DFT results

compound, symmetry, case, theory, remark, result
"trimethylsilylated α-cristobalite SiO2(101) (2.4 OSiMe3/nm², 2.4 OH/nm²)", -, "O atom (in a molecule with no bond to the surface; bonded to H and C; donating an H bond to O) of intact adsorbed CF3COOH, 0.61 nm⁻² coverage", PBEsol ΔSCF on r²SCAN+rVV10 geometries, "not checked against measurements; one of several forms of this termination; at best metastable, as a reacted form is lower", ΔE_B(O 1s) referenced to gas-phase CF3COOH (O bonded to H and C) -2.13 eV
"a-Si2N2O whose surface holds 1.7 NH2, 3.4 OH and 3.4 NH per nm²", -, "O atom (in CO; bonded to C; accepting an H bond from N) of reacted CO (turned into CH2NO (with NH2 from the slab, on Si)), 0.85 nm⁻² coverage", r²SCAN ΔSCF on r²SCAN+rVV10 geometries, "not checked against measurements; one small patch, and a learned potential made the glass; the surface is metastable, as it has a lower form; other products may be lower", "O 1s binding energy minus that of O bonded to C in gaseous CO -6.45 eV; ΔBE_initial(O 1s) vs. O bonded to C in CO(g) -3.57 eV; O 1s core-level shift minus its initial-state part, relative to O bonded to C in gas-phase CO -2.88 eV"
model 2 of the amorphous SiO2/amorphous InGaZnO4 heterostructure, -, "O atom (bonded to 1 H at 0.99 Å, 1 Zn at 1.98 Å and 1 In at 2.01 Å; bonded to the added H; 0.9 Å into the amorphous InGaZnO4 from the interface) at a Ga vacancy with added H (charge 0; 1.3 Å into the amorphous InGaZnO4 from the interface) in a stack", HSE06 ΔSCF, atoms' shifts narrowly missed their lab check; one small model of the interface; includes a wider rearrangement of the stack; atoms move off their sites, "O 1s BE shift (reference: mean peak position inside the amorphous InGaZnO4, defect absent) 0.65 eV"
amorphous In-Zn-O with In:Zn = 5:1, -, "O atom (neighbours In at 2.10 Å (which has 5 O), In at 2.22 Å (6 O), In at 2.28 Å (6 O), In at 2.31 Å (5 O); 2.45 Å from the defect) at an O vacancy holding one H (charge +1; as H on metal; the missing O was bonded to 3 In and 1 Zn; nearest metals In at 1.8 Å, In at 2.0 Å, Zn at 2.2 Å, In at 2.4 Å and In at 3.4 Å)", HSE06 ΔSCF on r²SCAN geometries, "not checked against measurements; a learned potential made the glass; includes a lasting rearrangement of the glass; without the cell's charged background, about 0.2 eV higher per unit of positive charge", ΔE_B(O 1s) with respect to the pristine-film O average 0.03 eV
HfO4Zr, "Pc, No. 7", "tantalum on the hafnium site complexed with lanthanum on the zirconium site, polar orthorhombic phase, Hf and Zr in alternate (001) planes, charge 0, atom: O with 1 Ta at 1.93 Å, 1 Hf at 2.24 Å and 1 Zr at 2.28 Å, 1.9 Å from the defect", PBEsol ΔSCF on r²SCAN geometries, such values missed their lab check, O 1s binding energy shift with respect to the corresponding site in the pristine bulk 0.39 eV; O 1s BE shift referenced to the mean over O sites in the pristine host 0.16 eV